compound	space group	system	method	remark	result
NaCaPt6Au2B2	P6/mmm	(0001) face	DFT-r2SCAN	-	surface formation energy 1.26 J/m^2
ScTa40Sb8Se8	C2	-	DFT-r2SCAN	-	density 12.50 g/cm³; energy relative to the most stable decomposition products 82 meV atom⁻¹; crystal binding energy relative to isolated atoms 6.66 eV atom⁻¹; D(EF) 0.59 per eV per atom
V7SiO20	P-1	-	r2SCAN+U	-	density 3.03 g/cm³; energy relative to the most stable decomposition products 76 meV atom⁻¹
Ru2PtSn6	P-3m1	-	DFT-r2SCAN	-	shear modulus μ 30 GPa; E 82 GPa
BaAlSi	P2_13	-	DFT-r2SCAN	-	calculated band gap 0.00 eV
Ca4Al6O12S	I-43m	-	DFT-r2SCAN	-	B0 95 GPa
KCo4Al2As2	P4/mmm	-	DFT-r2SCAN	-	shear modulus μ 50 GPa; E 114 GPa
hexavanadium tridecaoxide	C2/m	-	DFT-r2SCAN	-	elongation of the Wulff polyhedron 1.16; degree of flatness of the equilibrium particle shape 1.88; fraction of the Wulff shape covered by the predominant {hkl} family 50 %; weighted surface energy of the Wulff shape 0.63 J/m^2; energy of formation for a particle 5 nanometres in size -2.523 eV atom⁻¹; Wulff crystal sphericity 0.79
TbIr2Si2	P4/nmm	-	DFT-r2SCAN	-	density 12.00 g/cm³; energy relative to the most stable decomposition products 29 meV atom⁻¹; D(EF) 0.44 per eV per atom
Mg25Al2O28	C2/m	(111) face	DFT-r2SCAN	-	surface formation energy 1.43 J/m^2
CuNb2F14	C2	-	r2SCAN+rVV10	the magnetic order is undecided	magnetic moment per atom 0.06 μB per atom
PdAuBi3	P2_1/m	(001) face, slab: large	DFT-r2SCAN	-	adsorption energy E_ads of H at the r2SCAN level 0.20 eV; energy of adsorption of CO (r²SCAN meta-GGA) -0.85 eV; r2SCAN adsorption energy of H relative to that of CO 1.06 eV
FeAl(PO4)2	C2	-	r2SCAN+U	-	B0 11 GPa
AuGa15As15I	Cm	-	r2SCANh	-	V/N 23.3 Å³/atom
FePd	P4/nmm	neutral Fe vacancy, Fe-rich	DFT-r2SCAN	-	formation enthalpy 1.39 eV
Li2FeTiO4	Imma	-	r2SCAN+U	-	magnetic moment per atom 0.00 μB per atom
Be5Al6Si5As16	P-4	-	DFT-HSE06	-	calculated band gap 1.25 eV
Sc2CoAs	Pmmn	-	DFT-r2SCAN	-	B0 84 GPa
NaFe7Co16Sn7P	F-43m	-	DFT-r2SCAN	-	calculated band gap 0.00 eV
ZnH(OH)	P2_1	-	QSGW with the vertex	-	Eg (QSGW with vertex corrections) 6.86 eV; minimum vertical gap Eg,dir at the vertex-corrected QSGW level 6.86 eV
VFeB6	Pmn2_1	-	DFT-r2SCAN	-	calculated band gap 0.00 eV
La4GaTe3	P2/c	-	DFT-HSE06	-	calculated band gap 0.00 eV
half-Heusler MgPtSn	-	-	DFT-r2SCAN	-	density 8.99 g/cm³; energy relative to the most stable decomposition products -34 meV atom⁻¹; crystal binding energy relative to isolated atoms 4.28 eV atom⁻¹; D(EF) 0.41 per eV per atom
MoGaB	Cmcm	-	DFT-r2SCAN	-	magnetic moment per atom 0.00 μB per atom